{"compound": "Na3Cl2Br", "space_group": "P-3m1", "method": "WC", "remark": "doubtful: it includes the strain energy of another functional's geometry", "E_f [eV atom⁻¹]": -1.87}
{"compound": "Al3PtLa", "space_group": "I4mm", "method": "r2SCAN meta-GGA", "E_f [eV atom⁻¹]": -0.93}
{"compound": "Ir2B", "space_group": "P63/mmc", "method": "DFT (PBEsol)", "E_f [eV atom⁻¹]": -0.15}
{"compound": "Nb6C2ON3", "space_group": "Cm", "system": "biaxial ε_∥ = -2.4%, (001) plane", "method": "HSE06 hybrid DFT", "calculated E_gap [eV]": 0.00}
{"compound": "BaS2", "space_group": "Immm", "method": "DFT (PBEsol)", "calculated lowest direct bandgap [eV]": 1.264}
{"compound": "Sn3O4", "space_group": "P21/c", "system": "+2% uniaxial strain along [001]", "method": "r²SCAN+rVV10", "cell parameter a [angstrom]": 8.110, "unit cell dimension b [angstrom]": 4.782, "c lattice constant [angstrom]": 5.863, "volumetric mass density [g/cm^3]": 6.153, "⟨d_NN⟩ [angstrom]": 2.071, "minimum first-shell distance around O [angstrom]": 2.070}
{"compound": "ordered HfZn0.5Cd0.5", "space_group": "P4/mmm", "method": "rev-vdW-DF2", "calculated E_gap [eV]": 0.00}
{"compound": "CdMn4Nb", "space_group": "F-43m", "system": "same cell size and shape as NbMn4In", "method": "DFT (PBEsol)", "remark": "without LO-TO splitting", "highest phonon wavenumber at q = 0 (without LO–TO splitting) [cm^-1]": 313}
{"compound": "GeAs2Te4", "space_group": "R-3m", "system": "uniaxial ε_[1-100] = -3.6%, ε_⊥ = 0", "method": "r²SCAN+rVV10", "remark": "without LO-TO splitting", "highest phonon wavenumber at q = 0 (without LO–TO splitting) [cm^-1]": 208}
{"compound": "BiBa2Li2As", "space_group": "P-6m2", "method": "PET-OMat-S+D3(BJ) (machine-learned potential)", "remark": "without LO-TO splitting", "highest phonon wavenumber at q = 0 (without LO–TO splitting) [cm^-1]": 369}
{"compound": "GaCsRbF5", "space_group": "Pmmm", "method": "DFT-LDA", "remark": "doubtful", "hole effective mass m_h* harmonically averaged over directions [m_e]": 8.666}
{"compound": "Ga2Ag2SeTe3", "space_group": "C2", "method": "r2SCAN meta-GGA", "hole effective mass m_h* harmonically averaged over directions [m_e]": 0.183, "maximum phonon frequency at Γ (simulation cell) [cm^-1]": 219.8}
{"compound": "γ′-tetranickel nitride", "system": "biaxial ε_∥ = -0.8%, (001) plane", "method": "r2SCAN meta-GGA", "mean density of states in a window of roughly ±0.2 eV centred on E_F [states/eV per atom]": 1.363, "spin polarisation near the Fermi level [%]": -64.86, "largest atomic spin magnetic moment [μB]": 0.784, "strain-induced change in total energy [meV per atom]": 1.778, "avg. in-plane stress (+ = tension) [GPa]": -3.652}
{"compound": "LaHS2", "space_group": "P21/m", "method": "DFT (PBEsol)", "E_f [eV atom⁻¹]": -1.46}
{"compound": "Zr2HfN", "space_group": "Immm", "method": "PET-MAD-S 1.6 (machine-learned potential)", "G_VRH [GPa]": 50.75, "VRH-averaged elastic modulus E [GPa]": 131.9, "Poisson's ratio (Hill)": 0.299, "polycrystalline longitudinal elastic wave velocity v_l [km s⁻¹]": 4.546, "transverse acoustic velocity v_T in polycrystalline form [km s⁻¹]": 2.433, "Debye temperature from elastic constants [K]": 307.8}
{"compound": "Na2RbCs3P2", "space_group": "P3m1", "method": "SevenNet-l3i5 (machine-learned potential)", "atomic volume [Å3/atom]": 37.8}
{"compound": "Zn6Ti2Sc", "space_group": "P6/mmm", "method": "r2SCAN meta-GGA", "mean density of states in a window of roughly ±0.2 eV centred on E_F [states/eV per atom]": 0.718}
{"compound": "Hg2Cd4STe5", "space_group": "P3m1", "system": "biaxial ε_∥ = -2%, (0001) plane", "method": "r²SCAN+SOC", "remark": "doubtful: the gap is so narrow that the bands may be crossed or inverted", "calculated lowest direct bandgap [eV]": 0.025}
{"compound": "Li2GeSe2Te", "space_group": "Imm2", "method": "r2SCAN meta-GGA", "minimum optical phonon frequency ω_min at the Γ point (imaginary modes negative) [cm^-1]": 57.88}
{"compound": "hexagonal close-packed aluminium", "system": "uniaxial ε_[0001] = +1.6%, ε_⊥ = 0", "lab value": "unstrained Al (Fm-3m): band gap = 0 eV (a metal, no gap)", "method": "DFT-LDA", "calculated E_gap [eV]": 0.00}
{"compound": "TiPtSe3Te", "space_group": "P3m1", "method": "HSE06+D3(BJ)", "calculated E_gap [eV]": 0.00}
{"compound": "wolframite-type MgWO4", "space_group": "P2/c", "system": "+0.8% biaxial strain in the (001) plane", "lab value": "unstrained MgWO4 (wolframite, P2/c): highest zone-centre phonon = 916.8 cm⁻¹ (298 K, highest Raman-active mode, Ag; infrared modes not listed, Raman spectroscopy)", "method": "DFT (PBEsol)", "remark": "without LO-TO splitting", "highest phonon wavenumber at q = 0 (without LO–TO splitting) [cm^-1]": 895}
{"compound": "GeSi2", "space_group": "P3m1", "method": "HSE06 hybrid DFT", "calculated E_gap [eV]": 1.12}
{"compound": "SnGeSiN4", "space_group": "Imma", "method": "DFT (PBEsol)", "remark": "doubtful", "total (electronic + ionic) dielectric constant": 17.4}
{"compound": "PdHfSrAs2", "space_group": "I-4m2", "system": "same cell size and shape as SrHfNiAs2", "method": "r2SCAN meta-GGA", "remark": "without LO-TO splitting", "highest phonon wavenumber at q = 0 (without LO–TO splitting) [cm^-1]": 222}
{"compound": "Cs2N3Br", "space_group": "P4/mbm", "method": "HSE06 hybrid DFT", "calculated E_gap [eV]": 5.19}
{"compound": "stannite Cu2CdSiTe4", "space_group": "I-42m", "method": "r²SCANh", "calculated lowest direct bandgap [eV]": 1.317}
{"compound": "AlCuMo", "space_group": "P4/nmm", "method": "r2SCAN meta-GGA", "phonon resistivity ρ_ph perpendicular to c at T = 300 K [micro-ohm cm]": 16.89, "phonon-limited resistivity along the c axis at 300 K [micro-ohm cm]": 68.11, "electron-phonon coupling parameter": 0.325, "electronic MFP λ_e (T = 300 K) [nm]": 8.624}
{"compound": "NbW2Mo2C5", "space_group": "P3m1", "method": "SCAN", "atomic volume [Å3/atom]": 10.5}
{"compound": "Al3NPAs", "space_group": "Imm2", "system": "under biaxial strain of -3% in the (001) plane, other dimensions fixed", "method": "DFT (PBEsol)", "strain-induced change in total energy [meV per atom]": 25.33, "avg. in-plane stress (+ = tension) [GPa]": -8.440}
{"compound": "magnesium selenide", "space_group": "R3m", "method": "r2SCAN meta-GGA", "transverse acoustic velocity v_T in polycrystalline form [km s⁻¹]": 2.335, "Debye temperature from elastic constants [K]": 262.9}
{"compound": "HgMgSeTe", "space_group": "Cm", "method": "HSE06 hybrid DFT", "hole effective mass m_h* harmonically averaged over directions [m_e]": 0.231}